Calculated properties

formula & symmetry & case & theory & remark & result \\
\hline
cubic OsAl intermetallic & Pm-3m & Ar bound to the Os vacancy & r2SCAN+rVV10 on rescaled r2SCAN geometries & not checked against measurements; the small cell strains the interstitial, raising its energy & log₁₀ c_v for 50% Ar trapping at 100 °C (c_v in vacancies per host atom) -89.9; log₁₀ c_v for 50% Ar trapping at 400 °C (c_v in vacancies per host atom) -49.8; log₁₀ c_v for 50% Ar trapping at 800 °C (c_v in vacancies per host atom) -31.2 \\
Bi atom occupying an Ta site in amorphous TaC & - & arithmetic mean over sites & PBEsol on r2SCAN geometries & not checked against measurements; a learned potential made the glass; some hops don't start from their lowest state; some hops differ from the host atom's; sites were chosen for an easy hop of the host's atom & solute–vacancy binding energy for an adjacent Ta vacancy (positive = attraction) 0.97 eV \\
a 6-atom Bi cluster on bare β-Mo2N(001) & - & lowest heaped or upright form & PBEsol & - & shortest Bi-Bi distance in the cluster 2.88 Å; d_min to surface Mo 2.93 Å; sum of the Bader charges of the cluster atoms -0.73 e; Hirshfeld-partitioned net spin moment on the supported cluster 0.0 Bohr magnetons; cluster–support adhesion energy, E_adh (gas-phase cluster fixed in the adsorbed geometry as reference, positive for binding) 13.11 eV \\
β-Si3N4(0001) with 6.0 NH2 and 6.0 NH per nm² & - & etch step (*N)2(*NH)Si(OCH3) + HF(g) + H2O(g) → (*N)2SiF(OCH3)···*NH2 + H2O(g) (HF adding across the Si-N back bond (to *NH), with H2O as the proton's relay), 1.50 nm² cell & transition-state theory on rev-vdW-DF2//r2SCAN+rVV10 & r2SCAN+rVV10 missed its lab check on barriers; the products lie above the transition state & log10 of the elementary-step rate constant in s⁻¹ from the adsorbed state at T = 25 °C -8.5; log10 of the elementary-step rate constant in s⁻¹ from the adsorbed state at T = 250 °C 0.6; log10 of the elementary-step rate constant in s⁻¹ from the adsorbed state at T = 600 °C 5.3 \\
a-In-Ga-O (cation ratio In:Ga = 1:5) & - & O atom (bonded to 4 Ga; 2.95 Å from the defect) at interstitial H (charge -1; as H on metal; nearest metals Ga at 1.6 Å, Ga at 1.7 Å, Ga at 2.7 Å, Ga at 3.1 Å and Ga at 3.1 Å) & HSE06 on r2SCAN geometries & such values missed their lab check; a learned potential made the glass; usually not the lowest form at this charge & ¹⁷O QCC (C_Q) -2.56 MHz \\
cubic Si & Fd-3m & gold on the silicon site at the undissociated 60° dislocation, Burgers vector 1/2⟨110⟩, line along ⟨110⟩, glide plane (111), core structure: glide set, with a 5/7 ring and its core atoms paired along the line, one defect per 15.4 Å of line & r2SCAN & this method missed its lab check & dislocation binding energy of the defect with charge +1, positive if attractive 1.78 eV; dislocation binding energy of the defect with charge -1, positive if attractive 1.44 eV \\
amorphous Ta2O5 with 4.7 OH groups/nm² & - & surface O atom (bonded to Ta, and to Ta of the adsorbate; 1.3 Å below the adsorbate-free surface's top heavy atom) beside the adsorbed product of the step O-H* + Ta(NtBu)(NEt2)3 → O-Ta(NtBu)(NEt2)2* + HNEt2, coverage = 0.79/nm2 & PBEsol ΔSCF on r2SCAN+rVV10 geometries & its lab check passed, but had no case like this; one small patch, and a learned potential made the glass; the surface is metastable, as it has a lower form; the product may have lower forms & O 1s binding energy (referenced to the vacuum level of the adsorbate-free surface, calibrated to one measured line) 534.39 eV; O 1s binding energy shift relative to the substrate peak -0.95 eV \\
elementary step CHCHCCHCCH* + * → CHCCHCCHC* + H* on Rh(100) & - & - & harmonic transition-state theory on r2SCAN+rVV10//rev-vdW-DF2 & the same calculation in rev-vdW-DF2 missed its lab check on barriers & log10 of the rate constant of the forward reaction in s⁻¹ at 200 °C 7.4; log10 of the rate constant of the forward reaction in s⁻¹ at 300 °C 8.5; log10 of the rate constant of the forward reaction in s⁻¹ at 400 °C 9.2; log10 of the reverse reaction rate per site in s⁻¹ at unit coverages and 300 °C 6.7 \\
gas-phase CH3CH2I activation by Ir(CH2CHCH2)(CO)2 through oxidative addition to yield Ir(CH2CHCH2)(C2H5)I(CO)2 & - & - & ωB97X-D3(BJ) & the path may end in a higher isomer of the product & C···I distance for the cleaved bond in the product 4.87 Å; Mayer bond order between the formerly bonded C and I atoms in the product 0.14; d(Ir–C) of the new bond in the product 2.14 Å; Mayer bond order (MBO) of the newly formed Ir–C bond in the product 0.82; d(Ir–I) of the new bond in the product 2.74 Å; Mayer bond order (MBO) of the newly formed Ir–I bond in the product 0.62 \\
SiO2(101) (α-cristobalite, single SiOH: 4.9 nm⁻²) & - & N atom (in Cl3H2NTa; bonded to 2 H and Ta) of the adsorbed product of the step O-TaCl4* + NH3 → O-TaCl3(NH2)* + HCl (earlier: TaCl5 binds at O-H and loses Cl as HCl), coverage = 0.61/nm2 & PBEsol ΔSCF on r2SCAN+rVV10 geometries & not checked against measurements; the product may have lower forms & N 1s CLS relative to N coordinated to 3 H in an isolated NH3 molecule -0.99 eV \\
F-43m phase of BAs with Zn-for-B substitution at 3.12% of the B positions (doping level 1.1×10²¹ cm⁻³) & - & periodic array of neutral dopants, at the undoped r2SCAN lattice, no spin-orbit coupling & r2SCAN & not checked against measurements & carrier group velocity at the Fermi surface divided by that of the pristine host band, corrected for the array's zone folding 0.95; Fermi-surface spectral weight of the unfolded band 74 %; Zn character of the band at the Fermi surface 7.0 %; pre-doping band weight on the replaced atom at E_F 1.4 % \\
hexagonal TaSi2 (tantalum silicide) & P6222 & Y impurity, Δμ_i ≤ 0 and vacancy E_f ≥ 0 as the only bounds on the rich limits, no limits from other compounds & PBEsol on r2SCAN geometries & the same calculation in r2SCAN missed its lab check; this route is in doubt & Q (V_Ta mechanism, equilibrium, Ta-rich, from the most stable site) 8.84 eV; Si-rich equilibrium activation enthalpy of diffusion via V_Ta, with its most stable site as the zero of energy 7.10 eV \\
wet-etch hydrolysis of the Si-O bond of Si(CH2CH2CF3)(OH)2-OSiH3 by water with H3PO4 as helper (cluster stand-in for a low-k film or silane monolayer) & - & 1 M etchant, 3 more waters treated explicitly, associative channel & r2SCAN-D4/SMD//B3LYP-D4 & this method missed its lab check & Gibbs free energy of activation ΔG‡ at 25 °C for the greatest climb from the reactants or any previously reached minimum 82.9 kJ mol⁻¹; log10 of the per-bond transition state theory rate in s⁻¹ at 25 °C in 1 M etchant -1.7 \\
gas-phase dissociative ionization e⁻ + AsH(NEtMe)2 → As(NEtMe)2 + H⁺ + 2 e⁻ & - & - & B2GP-PLYP-D3(BJ)//ωB97X-D3(BJ) & not checked against measurements & thermodynamic threshold (T = 0 K) 16.37 eV \\
rock salt ZnO with Li on 4.17% of the cation sites and Y on 4.17% of the cation sites & - & stress-free, one quasi-random Zn44Li2Y2O48 cell & r2SCAN+rVV10 & not checked against measurements & lattice parameter a 4.279 Å \\
orthorhombic TiSi2 (titanium silicide) & Fddd & freestanding 1.24 nm (010) film, a < b < c, 18 atomic layers thick, both surfaces Si-terminated and cut 0.72 Å above the next Ti layer, ordered H adlayer of 4.9 atoms/nm² on the top surface, transport along [100] at 300 K & PBEsol on rescaled r2SCAN geometries & not checked against measurements & ballistic electrical conductance per unit width with a rigid -0.2 eV shift of the Fermi level 8.58 G₀/nm; ballistic electrical conductance per unit width with a rigid -0.1 eV shift of the Fermi level 8.09 G₀/nm; ballistic electrical conductance per unit width with a rigid +0.1 eV shift of the Fermi level 7.62 G₀/nm; ballistic electrical conductance per unit width with a rigid +0.2 eV shift of the Fermi level 7.11 G₀/nm \\